First-principles data

| compound | case | theory | remark | C_Q(⁶⁷Zn) [MHz] | EFG asymmetry parameter η |
|---|---|---|---|---|---|
| glassy InGaZnO4 | Zn atom (bonded to 5 O; 3.68 Å from the defect) at interstitial H (charge -1; as H on metal; nearest metals Zn at 1.7 Å, Zn at 1.8 Å, In at 2.2 Å, Zn at 2.5 Å and In at 3.2 Å) | r²SCAN | such values missed their lab check; a learned potential made the glass; usually not the lowest form at this charge | -17.9 | 0.49 |